Calculated properties

| compound | symmetry | system | measured | method | remark | calculated band gap [eV] |
|---|---|---|---|---|---|---|
| CPb3 | P-4m2 | - | - | r2SCAN | - | 0.00 |
| CdZn2Se3 | P3m1 | - | - | GW (G0W0 from PBE) | doubtful: differences from other cells or methods may come from unequal k-meshes, smearings or other settings | 1.44 |
| GaScBN3 | P3m1 | - | - | HSEsol | - | 3.38 |
| GeSi3 | Cmcm | +3% uniaxial deformation along [001] | - | HSE06@PBE | - | 0.79 |
| RuCoIrPtSi8 | Pmm2 | (001) plane strained biaxially by +1.2% | - | PBEsol | - | 0.00 |
| In2PSb | P-4m2 | P-4m2 configuration, 67% heteroatomic pairs | - | LAK | - | 0.26 |
| Mg2CdZn2O5 | R3m | -3% uniaxial deformation along [0001] | - | HSE06 | - | 2.15 |
| B2NP | P3m1 | - | - | r2SCAN | - | 0.67 |
| HfMo2N3 | Cm | - | - | SCAN | - | 0.00 |
| InAl3O6 | R3 | in the unit cell of GaAl3O6 | - | HSE06 | - | 5.98 |
| MoReSn2S8 | Pmm2 | +0.5% uniaxial strain along [001] | - | rev-vdW-DF2 | - | 0.00 |
| α-cesium tin iodide | Pm-3m | +1% uniaxial deformation along [001] | - | mBJ | - | 0.71 |
| Ga4Te3S | P3m1 | - | - | GW (G0W0 from PBE) | - | 0.65 |
| Sc2In | P63/mmc | in the unit cell of Y2In | - | vdW-DF-cx | - | 0.00 |
| NaTaO3 | R3c | - | NaTaO3 (orthorhombic, Pnma): band gap 4.1 eV (direct) | MS2 | - | 2.95 |
| HfSTe | - | 2D slab, strained -1% along both in-plane axes | - | PBE | - | 0.00 |